Computed values

| compound | symmetry | case | theory | remark | result | experiment |
|---|---|---|---|---|---|---|
| FeNi5 | P-62m | in the unit cell of PdNi5 | GGA-PBEsol | - | nearest-neighbor distance averaged over all atoms 2.501 Å; ⟨d⟩ from the Fe site to its 12 NNs 2.515 Å | - |
| Ca2ScFe3O8 | Cm | - | GGA-PBEsol | - | total magnetic moment per atom 0.80 μB per atom | - |
| Mg2HfBiO6 | R3 | (0001) biaxial strain, ε_∥ = +2.4%, ε_⊥ = 0 | LDA | - | density of states N(E) averaged over approximately E_F ± 0.2 eV 0.478 states/eV per atom | - |
| Sn2Pb3Si3 | Amm2 | - | SevenNet-l3i5 (machine-learned potential) | - | formation energy 0.32 eV atom⁻¹ | - |
| ScCoTiSi2 | C2/m | - | r²SCAN | - | volume 14.8 Å³/atom | - |
| K2Ag3Br5 | C2/m | - | WC | doubtful: it includes the strain energy of another functional's geometry | formation energy -1.06 eV atom⁻¹ | - |
| BaNiPb3 | I4mm | in the unit cell of BaPdPb3 | HSE | - | stiffness matrix element C33 61.11 GPa; stiffness matrix element C44 16.77 GPa; Poisson's ratio (Hill) 0.268; polycrystalline longitudinal sound velocity 2.612 km/s; polycrystalline shear wave velocity 1.471 km/s; elastic Debye temperature θ_D 156.8 K | - |
| WMoS3Se | - | sheet | revTPSS | doubtful | EA 4.22 eV | - |
| FePt3Ni2 | P1 | Cm ordering | RPA@PBEsol | doubtful: it includes the strain energy of another functional's geometry | energy per atom referenced to the C2/m atomic arrangement -3.307 meV/atom | - |
| TiWCo6 | Fm-3m | - | r²SCAN | - | Poisson's ratio (Hill) 0.256; polycrystalline longitudinal sound velocity 6.681 km/s; polycrystalline shear wave velocity 3.826 km/s; elastic Debye temperature θ_D 566.1 K | - |
| C4H4GaI3N2 | P-1 | - | LDA | - | calculated lowest direct bandgap 2.118 eV | - |
| Ti3Co7 | C2/m | pressurized to 2.5 GPa | vdW-DF-cx | - | density of states N(E) averaged over approximately E_F ± 0.2 eV 1.116 states/eV per atom | - |
| CuGe2P3 | Imm2 | - | HSE | doubtful | calculated lowest direct bandgap 0.580 eV | CuGe2P3 (E1, F-43m): optical gap 0.9 eV (powder, 300 K, diffuse reflection) |
| Sn2VMo2Te10 | P-3m1 | - | TM | - | total magnetic moment per atom 0.11 μB per atom | - |
| ScZrBi | I4/mmm | (110) in-plane biaxial strain of -3% | LDA | - | density of states N(E) averaged over approximately E_F ± 0.2 eV 1.060 states/eV per atom | - |
| Ti4Mn3Rh | P4/mmm | [110] axis strained uniaxially by -4.5% | r²SCAN | - | unit cell dimension a 2.960 Å; c-axis lattice parameter 12.13 Å; calculated density 7.195 g/cm³; nearest-neighbor distance averaged over all atoms 2.493 Å; d_min(Mn–first shell) 2.454 Å; d_max from Mn to its first coordination shell 2.646 Å | - |
| thiourea (CH4N2S) phase VI | Pnma | - | DD-r²SCANH | - | calculated lowest direct bandgap 6.154 eV | - |
| LuF3 | P63/mmc | - | LDA | - | conduction-band effective mass 0.44 m_e | - |
| TaCoCu4 | F-43m | - | r²SCAN | - | calculated energy gap 0.00 eV | - |
| ordered Ta0.5Nb0.5Ir3 | P-6m2 | - | r²SCAN | - | unit cell dimension a 5.550 Å; c-axis lattice parameter 4.463 Å; calculated density 19.91 g/cm³; nearest-neighbor distance averaged over all atoms 2.739 Å; d_min(Ir–first shell) 2.729 Å; d_max from Ir to its first coordination shell 2.820 Å | - |
| LiCd2GaS4 | I-4 | (001) in-plane biaxial strain of +4.5% | GGA-PBEsol | - | conduction-band effective mass 0.19 m_e | - |
| RuCuP | F-43m | in the unit cell of RuPtP | LDA | - | calculated energy gap 0.00 eV | - |
| Ga3Se2S | P3m1 | (0001) in-plane biaxial strain of -1.5% | MS2 | - | hole effective mass (harmonic mean over directions) 0.460 m_e | - |
| MnFe5CoGe | P2/m | P2/m site ordering, fraction of unlike pairs = 29% | GGA-PBEsol | - | volume 11.1 Å³/atom | - |